Calculated properties

Q: What does r2SCAN+rVV10 give for AgPbI3 (P21/m)?
A: The enthalpy of formation is -0.54 eV per atom.

Task: estimate the r2SCAN+rVV10 result for Fe2VS4 (Cc).
Answer: enthalpy of formation -0.77 eV per atom

Q: What does r²SCAN give for CaIrIn (Pnma)?
A: The enthalpy of formation is -0.53 eV per atom.

Task: estimate the r2SCAN+U result for CoZrI5Br (C2/m).
Answer: enthalpy of formation -0.84 eV per atom

Q: What does GGA-PBE give for Zr5AlSn3 (P63/mcm)?
A: The enthalpy of formation is -0.60 eV per atom.

Q: What does r2SCAN+rVV10 give for Sr2ZrCl8 (P21/c)?
A: The enthalpy of formation is -2.53 eV per atom.

Q: What does r²SCAN give for V3Al (Pm-3m)?
A: The enthalpy of formation is -0.12 eV per atom.

Task: estimate the r2SCAN+U result for MnFeF5 (C2221).
Answer: enthalpy of formation -2.77 eV per atom

Task: estimate the r²SCAN result for RbNaS (P4/nmm).
Answer: enthalpy of formation -1.27 eV per atom

Task: estimate the r²SCAN result for Ce2Mn2Zn15 (R-3m).
Answer: enthalpy of formation -0.25 eV per atom

Q: What does r²SCAN give for NiMoO(PO4) (C2/c)?
A: The enthalpy of formation is -1.90 eV per atom.

Task: estimate the r²SCAN result for Cs4IO6(IO3)2 (R-3m).
Answer: enthalpy of formation -0.81 eV per atom